Ir on Pt's site beside a vacancy of Se in free-standing monolayer 1T-PtSe2 by rev-vdW-DF2 (remark: depends on the cell's size; a lower bound, as the guest's own compounds aren't counted; not checked against measurements) => E_f (q = 0, Pt-rich, μ_Ir = μ(fcc Ir)) 2.06 eV, E_f (q = 0, Se-rich, μ_Ir = μ(fcc Ir)) 1.62 eV
W on Mo's site beside O on S's site in free-standing monolayer 2H-MoS2 by r²SCAN+rVV10 (remark: not checked against measurements) => formation energy when neutral (from bcc W, O2 gas, bcc Mo and α-S) -1.20 eV
W-substitutional Si in freestanding ML 2H-WS₂ by r²SCAN+rVV10 (remark: not checked against measurements) => formation energy when neutral (from diamond-structure Si and bcc W) 4.16 eV
S-substitutional N in freestanding ML 1T-ZrS₂ by DFT-HSE06 (remark: depends on the cell's size; a lower bound, as the guest's own compounds aren't counted; not checked against measurements) => defect formation energy in the neutral charge state, Zr-rich limit, N₂ gas as the N reservoir -0.40 eV, defect formation energy in the neutral charge state, S-rich limit, N₂ gas as the N reservoir 2.25 eV